Relaxed structures from a DFT study of Zn at the coincidence interface of Ir(111) with Ti-terminated TiN(111)

They can include metastable forms and reference structures, such as a clean host or a free molecule. Learned potentials proposed many of the starting structures, and made any amorphous part.

A periodic cell (Ir95N39Ti52Zn), relaxed in r2SCAN with the first 42 atoms held:
187
Lattice="10.8748 0 0 -5.4374 9.4178 0 5.4374 -3.1393 22.7769" pbc="T T T"
N 8.325 -2.415 18.509
N 11.258 -1.698 18.538
N 14.237 -1.001 18.509
N 6.295 -0.256 18.518
N 9.211 0.513 18.538
N 12.149 1.181 18.538
N 10.056 3.412 18.509
N 2.066 4.091 18.518
N 7.945 5.579 18.518
N -0.002 6.277 18.484
N 4.222 1.892 18.575
N 7.121 2.71 18.575
N 4.963 4.812 18.575
Ti 12.946 -2.128 19.702
Ti 5.066 -1.48 19.694
Ti 7.995 -0.733 19.702
Ti 10.873 -0.001 19.678
Ti 2.955 0.66 19.691
Ti 5.984 1.402 19.691
Ti 8.822 2.229 19.691
Ti 11.678 2.857 19.702
Ti 3.658 3.531 19.691
Ti 6.664 4.481 19.691
Ti 9.62 5.127 19.694
Ti 1.621 5.767 19.694
Ti 4.53 6.526 19.691
Ir 9.544 -0.803 21.832
Ir 12.232 -0.751 21.832
Ir 10.843 1.551 21.832
Ir -0.002 6.277 21.841
Ir 4.015 -0.765 21.875
Ir 6.721 -0.771 21.879
Ir 8.104 1.493 21.891
Ir 2.676 1.65 21.891
Ir 9.526 3.86 21.875
Ir 1.407 3.979 21.879
Ir 8.178 6.206 21.879
Ir 2.766 6.319 21.875
Ir 5.526 6.272 21.891
Ir 5.365 1.597 22.014
Ir 6.806 3.848 22.014
Ir 4.136 3.97 22.014
Ir -0.027 1.558 1.379
Ir 2.698 1.569 1.364
Ir 5.457 1.571 1.369
Ir 8.159 1.557 1.364
Ir -1.414 3.92 1.41
Ir 1.323 3.895 1.406
Ir 4.063 3.903 1.364
Ir 6.777 3.946 1.363
Ir 2.737 6.243 1.405
Ir -2.73 6.326 1.399
Ir -0.004 6.289 1.446
Ir 5.44 6.292 1.369
Ir 1.397 8.614 1.397
Ir 4.093 8.621 1.38
Ir -4.082 8.659 1.379
Ir -1.344 8.671 1.403
Ir 1.348 0.795 3.59
Ir 4.077 0.804 3.595
Ir 6.79 0.787 3.595
Ir 9.502 0.779 3.592
Ir -0.028 3.133 3.6
Ir 2.703 3.141 3.587
Ir 5.43 3.138 3.593
Ir 8.137 3.14 3.593
Ir -1.379 5.499 3.609
Ir 1.355 5.483 3.608
Ir 4.084 5.483 3.598
Ir 6.787 5.497 3.595
Ir 2.729 7.839 3.599
Ir 5.439 7.85 3.591
Ir -2.724 7.873 3.599
Ir 0.002 7.853 3.603
Ir 2.721 0.012 5.816
Ir 5.444 0.013 5.805
Ir 8.156 0.013 5.816
Ir 10.867 0.005 5.817
Ir 1.351 2.347 5.808
Ir 4.074 2.351 5.811
Ir 6.787 2.357 5.823
Ir 9.497 2.36 5.813
Ir -0.018 4.703 5.806
Ir 2.708 4.688 5.806
Ir 5.42 4.699 5.825
Ir 8.13 4.717 5.809
Ir -1.368 7.081 5.798
Ir 1.357 7.065 5.794
Ir 4.07 7.064 5.815
Ir 6.777 7.077 5.811
Ir 4.096 -0.766 8.001
Ir 6.839 -0.796 8
Ir 9.519 -0.797 8.044
Ir 12.243 -0.757 8.045
Ir 2.712 1.575 8.035
Ir 8.158 1.58 8.041
Ir 10.848 1.573 8.044
Ir 1.334 3.892 8.004
Ir 4.061 3.918 8.024
Ir 9.459 3.945 8.01
Ir 6.773 3.954 8.025
Ir 2.713 6.238 8.008
Ir -0.011 6.292 7.966
Ir 5.418 6.263 8.046
Ir 8.123 6.316 8.004
Zn 5.46 1.582 8.076
Ir 1.288 5.46 10.172
Ir -1.384 5.575 10.171
Ir 0.053 7.844 10.162
Ir 4.152 0.796 10.319
Ir 2.677 3.105 10.297
Ir -0.097 3.15 10.289
Ir 8.115 3.205 10.296
Ir 4.018 5.448 10.313
Ir 6.774 5.564 10.322
Ir 2.748 7.775 10.29
Ir -2.68 7.937 10.297
Ir 5.459 7.873 10.341
Ir 6.86 0.749 10.358
Ir 1.327 0.811 10.363
Ir 9.515 0.753 10.352
Ir 5.434 3.147 10.382
Ti 4.899 -1.417 12.498
Ti 7.923 -0.661 12.495
Ti 10.877 -0.004 12.507
Ti 2.885 0.719 12.473
Ti 5.801 1.481 12.493
Ti 8.8 2.123 12.483
Ti 0.904 2.883 12.492
Ti 3.814 3.644 12.499
Ti 6.692 4.286 12.495
Ti 9.651 4.934 12.493
Ti 1.784 5.873 12.495
Ti 4.638 6.55 12.485
Ti 7.495 7.181 12.492
N 9.602 -1.185 13.647
N 12.539 -0.519 13.646
N 10.489 1.693 13.645
N 0.475 4.598 13.611
N -1.684 6.701 13.612
N 1.219 7.519 13.607
N 4.58 0.244 13.666
N 7.513 0.996 13.68
N 2.549 2.405 13.67
N 5.437 3.139 13.706
N 8.367 3.835 13.664
N 3.373 5.322 13.673
N 6.257 6.002 13.68
Ti 6.265 -0.234 14.842
Ti 2.104 4.105 14.847
Ti 7.947 5.538 14.844
Ti 0.002 6.273 14.808
Ti 11.277 -1.7 14.871
Ti 3.331 -0.982 14.855
Ti 9.207 0.497 14.871
Ti 12.142 1.196 14.867
Ti 4.188 1.919 14.86
Ti 7.112 2.663 14.861
Ti 10.054 3.371 14.853
Ti 5.011 4.826 14.865
Ti 2.927 7.018 14.852
N 12.957 -2.189 16.087
N 5.016 -1.456 16.073
N 7.94 -0.714 16.086
N 10.876 -0.003 16.093
N 2.934 0.707 16.099
N 5.859 1.45 16.112
N 8.792 2.183 16.099
N 11.726 2.894 16.086
N 3.766 3.614 16.112
N 6.688 4.345 16.113
N 9.625 5.067 16.074
N 1.671 5.797 16.074
N 4.586 6.519 16.1
Ti 6.685 -1.929 17.326
Ti 9.606 -1.2 17.318
Ti 12.545 -0.501 17.316
Ti 4.61 0.23 17.341
Ti 7.541 0.976 17.332
Ti 10.471 1.694 17.316
Ti 2.51 2.394 17.331
Ti 8.366 3.875 17.342
Ti 0.425 4.587 17.325
Ti 3.333 5.306 17.342
Ti 6.257 6.042 17.332
Ti 9.198 6.749 17.327
Ti 5.435 3.137 17.379

A periodic cell (Ir95N39Ti52Zn), relaxed in r2SCAN with the first 42 atoms held:
187
Lattice="10.8748 0 0 -5.4374 9.4178 0 5.4374 -3.1393 22.7769" pbc="T T T"
N 8.325 -2.415 18.509
N 11.258 -1.698 18.538
N 14.237 -1.001 18.509
N 6.295 -0.256 18.518
N 9.211 0.513 18.538
N 12.149 1.181 18.538
N 10.056 3.412 18.509
N 2.066 4.091 18.518
N 7.945 5.579 18.518
N -0.002 6.277 18.484
N 4.222 1.892 18.575
N 7.121 2.71 18.575
N 4.963 4.812 18.575
Ti 12.946 -2.128 19.702
Ti 5.066 -1.48 19.694
Ti 7.995 -0.733 19.702
Ti 10.873 -0.001 19.678
Ti 2.955 0.66 19.691
Ti 5.984 1.402 19.691
Ti 8.822 2.229 19.691
Ti 11.678 2.857 19.702
Ti 3.658 3.531 19.691
Ti 6.664 4.481 19.691
Ti 9.62 5.127 19.694
Ti 1.621 5.767 19.694
Ti 4.53 6.526 19.691
Ir 9.544 -0.803 21.832
Ir 12.232 -0.751 21.832
Ir 10.843 1.551 21.832
Ir -0.002 6.277 21.841
Ir 4.015 -0.765 21.875
Ir 6.721 -0.771 21.879
Ir 8.104 1.493 21.891
Ir 2.676 1.65 21.891
Ir 9.526 3.86 21.875
Ir 1.407 3.979 21.879
Ir 8.178 6.206 21.879
Ir 2.766 6.319 21.875
Ir 5.526 6.272 21.891
Ir 5.365 1.597 22.014
Ir 6.806 3.848 22.014
Ir 4.136 3.97 22.014
Ir -0.019 1.554 1.387
Ir 2.701 1.568 1.366
Ir 5.457 1.569 1.364
Ir 8.155 1.552 1.374
Ir -1.405 3.929 1.411
Ir 1.319 3.897 1.4
Ir 4.063 3.9 1.367
Ir 6.778 3.943 1.366
Ir 2.738 6.24 1.406
Ir -2.726 6.323 1.399
Ir -0.002 6.276 1.441
Ir 5.442 6.29 1.368
Ir 1.397 8.61 1.398
Ir 4.095 8.616 1.38
Ir -4.08 8.655 1.378
Ir -1.341 8.668 1.407
Ir 1.347 0.794 3.588
Ir 4.079 0.795 3.6
Ir 6.803 0.785 3.588
Ir 9.507 0.775 3.592
Ir -0.023 3.129 3.6
Ir 2.714 3.133 3.597
Ir 5.433 3.135 3.594
Ir 8.135 3.132 3.599
Ir -1.375 5.488 3.606
Ir 1.359 5.481 3.611
Ir 4.086 5.479 3.597
Ir 6.791 5.494 3.595
Ir 2.729 7.834 3.6
Ir 5.442 7.845 3.591
Ir -2.719 7.868 3.597
Ir 0.002 7.858 3.61
Ir 2.714 -0.001 5.806
Ir 5.448 0.002 5.82
Ir 8.161 0.004 5.811
Ir 10.874 0 5.814
Ir 1.351 2.332 5.811
Ir 4.077 2.332 5.829
Ir 6.795 2.353 5.82
Ir 9.506 2.353 5.817
Ir -0.018 4.7 5.798
Ir 2.713 4.685 5.813
Ir 5.425 4.705 5.82
Ir 8.139 4.72 5.808
Ir -1.366 7.068 5.795
Ir 1.36 7.063 5.806
Ir 4.075 7.059 5.815
Ir 6.789 7.077 5.814
Zn 4.101 -0.762 8.014
Ir 6.858 -0.787 8.005
Ir 9.524 -0.806 8.043
Ir 12.217 -0.77 8.037
Ir 2.718 1.578 8.045
Ir 5.461 1.595 8.031
Ir 8.14 1.577 8.044
Ir 10.852 1.564 8.041
Ir 1.333 3.884 8.003
Ir 4.072 3.889 8.036
Ir 6.772 3.935 8.031
Ir 9.47 3.948 8.009
Ir 2.715 6.233 8.01
Ir 0.006 6.26 7.969
Ir 5.427 6.267 8.045
Ir 8.118 6.295 7.998
Ir 1.305 5.445 10.177
Ir -1.372 5.584 10.171
Ir 0.063 7.83 10.179
Ir 1.341 0.793 10.345
Ir 4.157 0.759 10.345
Ir 6.844 0.761 10.303
Ir 9.515 0.751 10.348
Ir -0.088 3.145 10.289
Ir 2.67 3.104 10.32
Ir 8.13 3.21 10.302
Ir 4.028 5.442 10.299
Ir 6.783 5.56 10.313
Ir 2.762 7.767 10.297
Ir -2.648 7.929 10.283
Ir 5.435 3.146 10.355
Ir 5.466 7.865 10.364
Ti 4.88 -1.397 12.484
Ti 7.918 -0.665 12.494
Ti 10.871 -0.004 12.508
Ti 2.876 0.733 12.493
Ti 5.809 1.48 12.494
Ti 8.801 2.126 12.481
Ti 0.903 2.89 12.495
Ti 3.815 3.653 12.495
Ti 6.69 4.289 12.493
Ti 9.642 4.936 12.492
Ti 1.775 5.88 12.495
Ti 4.631 6.554 12.486
Ti 7.486 7.193 12.469
N 9.596 -1.184 13.646
N 12.532 -0.514 13.645
N 10.487 1.696 13.646
N 0.469 4.604 13.609
N -1.691 6.706 13.606
N 1.209 7.523 13.605
N 4.575 0.258 13.67
N 7.508 0.998 13.674
N 2.545 2.416 13.678
N 5.436 3.14 13.703
N 8.364 3.836 13.664
N 3.367 5.327 13.668
N 6.259 6.008 13.673
Ti 3.329 -0.981 14.849
Ti 6.261 -0.233 14.844
Ti 2.101 4.112 14.845
Ti 7.941 5.541 14.841
Ti -0.003 6.279 14.805
Ti 11.278 -1.698 14.865
Ti 9.2 0.5 14.867
Ti 12.139 1.199 14.871
Ti 4.187 1.927 14.864
Ti 7.112 2.667 14.861
Ti 10.051 3.375 14.852
Ti 5.008 4.827 14.862
Ti 2.928 7.02 14.857
N 12.956 -2.186 16.086
N 5.013 -1.454 16.073
N 7.938 -0.712 16.086
N 10.872 -0.001 16.091
N 2.932 0.709 16.099
N 5.858 1.452 16.111
N 8.79 2.185 16.098
N 11.724 2.897 16.086
N 3.765 3.617 16.113
N 6.686 4.347 16.111
N 9.623 5.071 16.072
N 1.668 5.8 16.073
N 4.585 6.52 16.099
Ti 6.683 -1.928 17.323
Ti 9.605 -1.2 17.316
Ti 12.545 -0.501 17.317
Ti 4.608 0.23 17.341
Ti 7.542 0.976 17.331
Ti 10.468 1.695 17.316
Ti 2.509 2.396 17.332
Ti 8.366 3.876 17.341
Ti 0.425 4.588 17.325
Ti 3.333 5.306 17.341
Ti 6.255 6.042 17.329
Ti 9.197 6.751 17.325
Ti 5.436 3.139 17.378

A periodic cell (Ir95N39Ti52Zn), relaxed in r2SCAN with the first 42 atoms held:
187
Lattice="10.8748 0 0 -5.4374 9.4178 0 5.4374 -3.1393 22.7769" pbc="T T T"
N 8.325 -2.415 18.509
N 11.258 -1.698 18.538
N 14.237 -1.001 18.509
N 6.295 -0.256 18.518
N 9.211 0.513 18.538
N 12.149 1.181 18.538
N 10.056 3.412 18.509
N 2.066 4.091 18.518
N 7.945 5.579 18.518
N -0.002 6.277 18.484
N 4.222 1.892 18.575
N 7.121 2.71 18.575
N 4.963 4.812 18.575
Ti 12.946 -2.128 19.702
Ti 5.066 -1.48 19.694
Ti 7.995 -0.733 19.702
Ti 10.873 -0.001 19.678
Ti 2.955 0.66 19.691
Ti 5.984 1.402 19.691
Ti 8.822 2.229 19.691
Ti 11.678 2.857 19.702
Ti 3.658 3.531 19.691
Ti 6.664 4.481 19.691
Ti 9.62 5.127 19.694
Ti 1.621 5.767 19.694
Ti 4.53 6.526 19.691
Ir 9.544 -0.803 21.832
Ir 12.232 -0.751 21.832
Ir 10.843 1.551 21.832
Ir -0.002 6.277 21.841
Ir 4.015 -0.765 21.875
Ir 6.721 -0.771 21.879
Ir 8.104 1.493 21.891
Ir 2.676 1.65 21.891
Ir 9.526 3.86 21.875
Ir 1.407 3.979 21.879
Ir 8.178 6.206 21.879
Ir 2.766 6.319 21.875
Ir 5.526 6.272 21.891
Ir 5.365 1.597 22.014
Ir 6.806 3.848 22.014
Ir 4.136 3.97 22.014
Ir -0.025 1.556 1.378
Ir 2.702 1.567 1.366
Ir 5.459 1.568 1.367
Ir 8.161 1.554 1.368
Ir -1.406 3.92 1.404
Ir 1.317 3.894 1.401
Ir 4.064 3.898 1.365
Ir 6.78 3.939 1.366
Ir 2.737 6.239 1.403
Ir -2.719 6.319 1.407
Ir -0.002 6.277 1.441
Ir 5.436 6.286 1.376
Ir 1.398 8.611 1.399
Ir 4.094 8.618 1.38
Ir -4.081 8.661 1.386
Ir -1.339 8.668 1.405
Ir 1.353 0.785 3.589
Ir 4.078 0.8 3.599
Ir 6.798 0.78 3.596
Ir 9.508 0.775 3.594
Ir -0.02 3.131 3.602
Ir 2.71 3.135 3.595
Ir 5.433 3.136 3.594
Ir 8.138 3.13 3.6
Ir -1.381 5.498 3.604
Ir 1.36 5.476 3.607
Ir 4.093 5.481 3.591
Ir 6.793 5.494 3.595
Ir 2.731 7.831 3.6
Ir 5.442 7.846 3.593
Ir -2.72 7.869 3.599
Ir 0.006 7.853 3.61
Ir 2.715 0.004 5.817
Ir 5.452 0.004 5.811
Ir 8.17 0 5.814
Ir 10.876 0.001 5.819
Ir 1.353 2.341 5.813
Ir 4.071 2.348 5.825
Ir 6.798 2.358 5.822
Ir 9.518 2.357 5.822
Ir -0.014 4.7 5.799
Ir 2.718 4.691 5.802
Ir 5.424 4.708 5.815
Ir 8.14 4.718 5.81
Ir 1.367 7.047 5.804
Ir -1.367 7.065 5.8
Ir 4.077 7.051 5.812
Ir 6.782 7.072 5.816
Ir 4.113 -0.768 8.012
Ir 6.833 -0.799 8.009
Ir 9.523 -0.817 8.044
Ir 12.242 -0.76 8.043
Ir 2.752 1.542 8.044
Ir 10.836 1.547 8.046
Ir 5.451 1.573 8.035
Ir 8.147 1.579 8.045
Zn 1.33 3.85 8.006
Ir 4.09 3.893 8.027
Ir 6.767 3.932 8.031
Ir 9.449 3.935 8.013
Ir 2.721 6.235 8.003
Ir -0.018 6.29 7.963
Ir 5.423 6.256 8.039
Ir 8.134 6.307 8.005
Ir 1.288 5.371 10.152
Ir -1.372 5.544 10.174
Ir 0.068 7.8 10.184
Ir 4.154 0.749 10.317
Ir 6.846 0.751 10.301
Ir -0.125 3.122 10.335
Ir 2.661 3.096 10.326
Ir 8.112 3.191 10.304
Ir 4.005 5.424 10.295
Ir 6.774 5.546 10.308
Ir 2.744 7.752 10.299
Ir -2.674 7.91 10.289
Ir 5.459 7.859 10.347
Ir 9.497 0.727 10.357
Ir 1.321 0.803 10.352
Ir 5.425 3.128 10.355
Ti 4.89 -1.404 12.497
Ti 7.919 -0.662 12.494
Ti 10.873 -0.004 12.507
Ti 2.878 0.73 12.485
Ti 5.806 1.475 12.495
Ti 8.806 2.129 12.482
Ti 0.903 2.898 12.497
Ti 3.811 3.638 12.485
Ti 6.689 4.285 12.493
Ti 9.643 4.946 12.506
Ti 1.776 5.895 12.46
Ti 4.633 6.551 12.477
Ti 7.485 7.185 12.493
N 9.597 -1.187 13.644
N 12.534 -0.516 13.646
N 10.489 1.696 13.647
N 0.471 4.608 13.609
N -1.688 6.708 13.611
N 1.213 7.523 13.608
N 4.575 0.256 13.671
N 7.511 0.998 13.673
N 2.545 2.411 13.675
N 5.435 3.138 13.702
N 8.365 3.837 13.667
N 3.36 5.325 13.657
N 6.252 6.001 13.675
Ti 6.262 -0.23 14.845
Ti 2.101 4.114 14.839
Ti 7.941 5.539 14.846
Ti 0.002 6.278 14.807
Ti 2.925 7.019 14.848
Ti 11.275 -1.7 14.866
Ti 3.329 -0.98 14.853
Ti 9.2 0.497 14.871
Ti 12.14 1.195 14.871
Ti 4.187 1.927 14.863
Ti 7.114 2.665 14.859
Ti 10.053 3.372 14.856
Ti 5.008 4.828 14.857
N 12.955 -2.187 16.087
N 5.014 -1.454 16.074
N 7.939 -0.714 16.085
N 10.873 -0.002 16.092
N 2.932 0.71 16.099
N 5.858 1.452 16.111
N 8.791 2.184 16.098
N 11.726 2.897 16.086
N 3.764 3.618 16.11
N 6.684 4.346 16.111
N 9.623 5.07 16.073
N 1.67 5.8 16.071
N 4.583 6.519 16.096
Ti 6.684 -1.927 17.322
Ti 9.605 -1.2 17.314
Ti 12.544 -0.501 17.317
Ti 4.609 0.23 17.342
Ti 7.541 0.977 17.332
Ti 10.469 1.696 17.316
Ti 2.508 2.396 17.331
Ti 8.366 3.875 17.342
Ti 0.425 4.587 17.324
Ti 3.332 5.305 17.338
Ti 6.256 6.043 17.33
Ti 9.198 6.75 17.326
Ti 5.436 3.138 17.376

A periodic cell (Ir95N39Ti52Zn), relaxed in r2SCAN with the first 42 atoms held:
187
Lattice="10.8748 0 0 -5.4374 9.4178 0 5.4374 -3.1393 22.7769" pbc="T T T"
N 8.325 -2.415 18.509
N 11.258 -1.698 18.538
N 14.237 -1.001 18.509
N 6.295 -0.256 18.518
N 9.211 0.513 18.538
N 12.149 1.181 18.538
N 10.056 3.412 18.509
N 2.066 4.091 18.518
N 7.945 5.579 18.518
N -0.002 6.277 18.484
N 4.222 1.892 18.575
N 7.121 2.71 18.575
N 4.963 4.812 18.575
Ti 12.946 -2.128 19.702
Ti 5.066 -1.48 19.694
Ti 7.995 -0.733 19.702
Ti 10.873 -0.001 19.678
Ti 2.955 0.66 19.691
Ti 5.984 1.402 19.691
Ti 8.822 2.229 19.691
Ti 11.678 2.857 19.702
Ti 3.658 3.531 19.691
Ti 6.664 4.481 19.691
Ti 9.62 5.127 19.694
Ti 1.621 5.767 19.694
Ti 4.53 6.526 19.691
Ir 9.544 -0.803 21.832
Ir 12.232 -0.751 21.832
Ir 10.843 1.551 21.832
Ir -0.002 6.277 21.841
Ir 4.015 -0.765 21.875
Ir 6.721 -0.771 21.879
Ir 8.104 1.493 21.891
Ir 2.676 1.65 21.891
Ir 9.526 3.86 21.875
Ir 1.407 3.979 21.879
Ir 8.178 6.206 21.879
Ir 2.766 6.319 21.875
Ir 5.526 6.272 21.891
Ir 5.365 1.597 22.014
Ir 6.806 3.848 22.014
Ir 4.136 3.97 22.014
Ir -0.025 1.554 1.377
Ir 2.701 1.567 1.369
Ir 5.459 1.567 1.364
Ir 8.161 1.552 1.366
Ir -1.398 3.918 1.412
Ir 1.319 3.895 1.397
Ir 4.064 3.899 1.363
Ir 6.775 3.938 1.373
Ir 2.739 6.239 1.405
Ir -2.724 6.328 1.406
Ir 0 6.277 1.442
Ir 5.441 6.29 1.368
Ir 1.398 8.61 1.399
Ir 4.096 8.617 1.379
Ir -4.08 8.655 1.378
Ir -1.339 8.667 1.403
Ir 1.354 0.791 3.589
Ir 4.076 0.8 3.596
Ir 6.796 0.78 3.596
Ir 9.509 0.773 3.591
Ir -0.028 3.131 3.593
Ir 2.715 3.131 3.594
Ir 5.44 3.139 3.583
Ir 8.137 3.131 3.597
Ir -1.372 5.495 3.612
Ir 1.363 5.476 3.61
Ir 4.086 5.477 3.597
Ir 6.793 5.495 3.596
Ir 2.733 7.831 3.599
Ir 5.442 7.846 3.591
Ir -2.718 7.86 3.598
Ir 0.006 7.856 3.61
Ir 2.719 0.004 5.811
Ir 5.446 0.01 5.817
Ir 8.17 0.001 5.812
Ir 10.881 0.002 5.82
Ir 1.352 2.338 5.799
Ir 4.078 2.341 5.818
Ir 6.794 2.36 5.814
Ir 9.511 2.354 5.808
Ir -0.01 4.69 5.799
Ir 2.716 4.672 5.818
Ir 5.428 4.698 5.816
Ir 8.136 4.718 5.815
Ir -1.37 7.076 5.8
Ir 1.369 7.056 5.8
Ir 4.079 7.054 5.816
Ir 6.787 7.074 5.809
Ir 4.128 -0.783 8.006
Ir 6.835 -0.79 8.007
Ir 9.53 -0.809 8.045
Ir 12.229 -0.78 8.039
Ir 5.473 1.569 8.03
Ir 8.146 1.576 8.04
Ir 10.826 1.565 8.037
Ir 1.329 3.891 7.999
Ir 4.081 3.899 8.023
Ir 6.771 3.927 8.029
Ir 9.477 3.932 8.008
Ir 2.717 6.215 8.015
Ir -0.001 6.269 7.968
Ir 5.426 6.256 8.042
Ir 8.134 6.32 8.002
Zn 2.722 1.541 8.09
Ir 1.301 5.436 10.184
Ir -1.374 5.561 10.166
Ir 0.073 7.808 10.178
Ir 6.862 0.756 10.316
Ir -0.077 3.131 10.284
Ir 2.683 3.058 10.345
Ir 5.426 3.127 10.335
Ir 8.133 3.199 10.298
Ir 4.02 5.427 10.315
Ir 6.783 5.552 10.304
Ir 2.754 7.763 10.283
Ir -2.672 7.934 10.284
Ir 9.513 0.741 10.351
Ir 1.312 0.792 10.383
Ir 4.178 0.757 10.353
Ir 5.458 7.856 10.354
Ti 4.889 -1.4 12.494
Ti 7.92 -0.665 12.495
Ti 10.882 0.003 12.502
Ti 2.872 0.747 12.482
Ti 5.804 1.472 12.496
Ti 8.795 2.124 12.481
Ti 0.898 2.889 12.506
Ti 3.81 3.651 12.491
Ti 6.688 4.287 12.486
Ti 9.647 4.937 12.49
Ti 1.773 5.886 12.498
Ti 4.632 6.556 12.482
Ti 7.489 7.187 12.49
N 9.599 -1.184 13.645
N 12.535 -0.517 13.649
N 10.484 1.697 13.647
N 0.47 4.605 13.614
N -1.687 6.708 13.607
N 1.212 7.526 13.611
N 4.575 0.256 13.671
N 7.509 0.996 13.676
N 2.542 2.419 13.685
N 5.434 3.139 13.698
N 8.363 3.838 13.662
N 3.365 5.327 13.67
N 6.253 6.003 13.672
Ti 6.264 -0.233 14.849
Ti 2.1 4.112 14.848
Ti 7.942 5.541 14.84
Ti -0.004 6.279 14.807
Ti 11.275 -1.699 14.868
Ti 3.328 -0.976 14.853
Ti 9.201 0.499 14.865
Ti 12.141 1.196 14.869
Ti 4.184 1.928 14.863
Ti 7.111 2.666 14.857
Ti 10.05 3.375 14.855
Ti 5.009 4.828 14.86
Ti 2.924 7.022 14.856
N 12.956 -2.187 16.085
N 5.013 -1.453 16.074
N 7.94 -0.711 16.087
N 10.873 -0.001 16.092
N 2.932 0.71 16.1
N 5.857 1.453 16.112
N 8.79 2.185 16.097
N 11.723 2.896 16.087
N 3.765 3.618 16.113
N 6.686 4.346 16.11
N 9.622 5.07 16.073
N 1.668 5.801 16.075
N 4.584 6.52 16.099
Ti 6.684 -1.927 17.325
Ti 9.605 -1.199 17.316
Ti 12.545 -0.5 17.317
Ti 4.609 0.231 17.342
Ti 7.542 0.977 17.331
Ti 10.469 1.696 17.316
Ti 2.508 2.395 17.331
Ti 8.365 3.876 17.34
Ti 0.425 4.589 17.326
Ti 3.333 5.307 17.34
Ti 6.256 6.043 17.33
Ti 9.197 6.75 17.324
Ti 5.436 3.138 17.377
